DFT results

Q: What does r²SCAN give for Pt5TlP (P4/mmm) (r2SCAN structure)?
A: The Fermi velocity averaged over the Fermi surface is 6.77 ×10⁵ m/s.

Task: estimate the r²SCAN result for interstitial B at the coincidence interface of NiAl(110) with bcc Ta(110) (one solute atom per 0.70 nm², matched at 2:3 surface cells, rotated by 0°, Ta strained by 0.1% and 0.1%) (remark: not checked against measurements; an idealized interface, with no sites tried inside the Ta).
Answer: E_seg,min (bulk interstitial reference in NiAl, negative = bound) -4.14 eV

Q: What does PBE0-D3(BJ) on r2SCAN+rVV10 geometries give for the reaction Al-O + CH3OH → Al-OCH3 + H-O of one molecule with one Al-O bond in amorphous Al2O3 (at one 1.73 Å bond picked for a low transition state, with the attacked Al bonded to 4 O, and the leaving O to 3 Al at angles of 127° and 134° to the bond) (remark: barely checked against measurements; a learned potential made the glass; other bonds change too; probably about 0.2 eV too low, to judge by coupled cluster on molecules; the search is unsure in glasses with a metal; the attacked bond doesn't fully break; includes a lasting rearrangement of the glass)?
A: The barrier height ΔE‡ relative to the infinitely separated molecule and glass is 1.11 eV.

Task: estimate the RPBE result for Ag on Zr's site in rock-salt ZrN (Fm-3m) (remark: not checked against measurements).
Answer: Ω_rel 3.1 Å^3, strain derivative of the formation energy under tensile biaxial strain in the (001) plane -71 meV/% and strain coefficient of the formation energy for uniaxial stress along [100], tension positive -29 meV/%

Task: estimate the r2SCAN+rVV10 result for the etch reaction AlF3(s) + 2 NH3(g) → AlF3(NH3)2(g) of bulk AlF3 (R-3c).
Answer: ΔE_rxn per atom removed (overall reaction) 0.59 eV

Q: What does HSE06 band edges on the r2SCAN+rVV10 line-up give for a w-Al0.75Sc0.25N(0001) capacitor (Cr(111) electrodes, shorted, V = 0) (8 cation planes thick, ordered alloy with zigzag chains of the rarer cation, bcc Cr strained to fit the film, abrupt single-domain model) (remark: this method missed its lab check; the electrode is strained by up to 7.1%; an electrode reconstructed; sensitive to spin)?
A: The electron injection barrier at the electrode from which the polarization points away is 1.99 eV, the electron SBH at the interface on the head side of the polarization vector is 2.06 eV, the EF − EV at the interface that the polarisation points away from is 2.96 eV and the hole barrier height for polarization directed toward the interface is 2.89 eV.

Task: estimate the B2GP-PLYP-D3(BJ)//ωB97X-D3(BJ) result for the reaction TaCl2(OH)(g) → TaCl(OH)(g) + Cl(g) (remark: not checked against measurements; a ground state's spin is unsure).
Answer: D_0 4.95 eV

Task: estimate the CCSD(T)//ωB97X-D3(BJ) result for the gas-phase reaction HF + Si(NH2)3 → H + SiF(NH2)3 (second reactant: a molecular model of a K centre, which is a threefold Si with an unpaired electron; surface modeled: silicon nitride) (remark: not checked against measurements).
Answer: ΔH_rxn at 298 K -124.6 kJ mol⁻¹

Q: What does scalar-relativistic r2SCAN give for a single gas-phase pair of neutral S and Ge atoms (lowest electronic state found, spin-unrestricted)?
A: The number of spin-up minus spin-down electrons with the atoms 0.5 Å apart is 2, the number of spin-up minus spin-down electrons with the atoms 0.6 Å apart is 2, the number of spin-up minus spin-down electrons with the atoms 0.7 Å apart is 0.00, the number of spin-up minus spin-down electrons with the atoms 0.8 Å apart is 0.00, the number of spin-up minus spin-down electrons with the atoms 0.9 Å apart is 0.00 and the number of spin-up minus spin-down electrons with the atoms 1 Å apart is 0.00.

Task: estimate the PBE0-D3(BJ) result for the gas-phase reaction Al(allyl)3 → Al(allyl)2 + allyl (remark: not checked against measurements).
Answer: bond strength as the dissociation enthalpy at T = 298 K 248.0 kJ mol⁻¹ and ΔS_rxn at 298 K and 1 bar 178 J/(mol K)

Q: What does LC-ωPBE-D3(BJ)/SMD//B3LYP-D4 give for the aqueous reaction H2O2 + H14Si9 (SMILES [SiH2]1[SiH]2[SiH2][SiH]3[SiH2][SiH]1[SiH2][SiH]3[SiH2]2) → H2O + H14OSi9 (SMILES O1[SiH2][SiH]2[SiH2][SiH]3[SiH2][SiH]1[SiH]([SiH2]2)[SiH2]3) (undissociated molecules at 1 mol/L in pure water, no explicit solvent) (remark: checked against only a few measurements)?
A: The free-energy change ΔG from reactants to products at 25 °C is -462.8 kJ mol⁻¹.

Q: What does LDA give for P42/nmc tetragonal HfO2, Sr on 6.25% of cation sites, compensating O vacancies on 3.12% of O sites (clamped to the polar phase's (111) plane at -2% biaxial strain, in its own lowest orientation, one quasi-random Hf30Sr2O62 cell) (remark: not checked against measurements; the tetragonal cell is distorted, and is tetragonal only on average)?
A: The average ion-clamped dielectric constant ε∞ is 5.03.

Task: estimate the RPBE + dilute-defect thermodynamics with r2SCAN vibrations result for Ru on Si's site paired with interstitial Si in Ru2Si (Pnma) (lowest such form found) (remark: not checked against measurements).
Answer: base-10 logarithm of the equilibrium number of defects per lattice site at 400 °C in the stoichiometric compound -21.9, log10 ceq (per lattice site) at 400 °C, Ru-rich by 0.2 at.% -20.4 and log10 ceq (per lattice site) at 400 °C, Si-rich by 0.2 at.% -23.3

Q: What does HSE06 give for interstitial H in amorphous In-Ga-Zn oxide (In:Ga:Zn = 2:1:1) (171-atom sample no. 3) (remark: a learned potential made the glass; not checked against measurements; the RPA puts such levels lower in energy)?
A: The position of the (+1/-1) defect level below the bottom of the conduction band (energetically most favourable site for each charge, hydride centres only at -1) is -1.09 eV and the energy of the conduction band minimum relative to the (+1/-1) transition level, between each charge state's most favourable site is -0.85 eV.

Q: What does rev-vdW-DF2//r2SCAN+rVV10 give for the reaction Hf(NMe2)4 → Hf(NMe2)3* + NMe2* (Hf(NMe2)4 = tetrakis(dimethylamido)hafnium) at a full inhibitor layer of 1-hexyne (bound by BuCCH → C6H9* + ½ H2; 6.1 per nm²) on Cu(111) (clean surface) (1.48 nm² cell) (remark: not checked against measurements; a surface atom is drawn up, over an unknown barrier; from a constrained structure, not a true saddle; its electronic state is in doubt)?
A: The apparent activation energy relative to the separated reactants is 3.58 eV and the energy barrier with respect to the adsorbed state is 3.98 eV.

Q: What does PBEsol give for polar orthorhombic Hf0.5Zr0.5O2 (space group 29) with a cation-site Ce fraction of 6.25% ((111) film at 0% biaxial strain, one quasi-random Hf15Zr15Ce2O64 cell) (remark: not checked against measurements)?
A: The lattice constant a is 5.255 angstrom, the b-axis length is 5.067 angstrom and the cell parameter c is 5.088 angstrom.